compound	space group	case	method	isotropic part of the ¹⁷O hyperfine tensor [MHz]	axial component of the ¹⁷O hyperfine tensor, (A∥ − A_iso)/2 [MHz]	Voronoi spin population of the atom [electrons]
HfO4Zr	Pc	complex of an oxygen-site vacancy and a tungsten dopant on a hafnium site, polar orthorhombic phase, Hf and Zr in alternate (001) planes, charge +3, spin 1/2, on the O site with 2 Hf and 2 Zr at a mean 2.19 Å, about C1 symmetry, nucleus: O with 1 W at 1.98 Å and 2 Zr at 2.08 to 2.21 Å, 1.98 Å from the atom with the most spin	PBEsol on HSE06 geometries	-1.92	-7.25	0.061